DFT results

NbWTi₂O₈ [Cm], neutral point defect Fᵢ, 36-atom cell by DFT (PBEsol) → density of states within about 0.4 eV of the Fermi level 0.123 states/eV per atom
Ti2Mo5 [C2/m] by DFT (PBE) → density of states within about 0.2 eV of the Fermi level 0.837 states/eV per atom
NiAs-type CrTe by DFT-LDA → density of states within about 0.4 eV of the Fermi level 0.814 states/eV per atom, spin polarisation near the Fermi level 17.12 %, largest spin moment on one atom 3.067 μB [lab value: ordered moment = 2.45 μB (NiAs type, for Cr)]
ordered HgSe₀.₂₅Te₀.₇₅ [Pmm2] by PET-OMat-S (machine-learned potential) → shear modulus (Hill average) 13.97 GPa, Young's modulus (Hill average) 36.85 GPa, Poisson's ratio (Hill average) 0.319, longitudinal speed of sound in a polycrystal 2.661 km/s, transverse speed of sound in a polycrystal 1.371 km/s, elastic Debye temperature 139.3 K
TiSiO4 [I-4m2] by DFT (PBEsol) → density 3.849 g/cm³, mean distance to the nearest neighbour 1.799 Å, mean distance from Ti to its 6 nearest neighbours 1.935 Å, mean distance from Si to its 6 nearest neighbours 1.800 Å
Nb4C3N [Pm-3m] by DFT (PBE) → energy of formation -0.73 eV per atom
Ag₂CuSn [Pmn2₁], (100) surface, 6.9 Å film by DFT (PBEsol) (remark: doubtful) → density of states within about 0.2 eV of the Fermi level 0.322 states/eV per atom
B2 PdCu, (110) surface, 8.5 Å film by DFT (PBE) (remark: doubtful) → density of states within about 0.2 eV of the Fermi level 0.712 states/eV per atom
MoPI [P6₃mc], freestanding sheet, 1 layer by r2SCAN+rVV10 (remark: doubtful) → work function 3.43 eV
SrPtGe₃ [I4mm], (100) surface, 9.0 Å film by DFT (PBEsol) (remark: doubtful) → density of states within about 0.2 eV of the Fermi level 0.353 states/eV per atom
GaSbSeTe₂ [Imm2] by DFT (PBE) (remark: doubtful) → density of states within about 0.4 eV of the Fermi level 0.367 states/eV per atom
Sc2Ge2S5, sheet by rev-vdW-DF2 → electron affinity 5.29 eV